Calculated properties

PtTeS (P3m1); DFT (r2SCAN) (remark: doubtful: it includes the strain energy of another functional's geometry); energy of mixing ΔE_mix (reference states: PtS2 and PtTe2, both in space group P-3m1): 63.52 meV/atom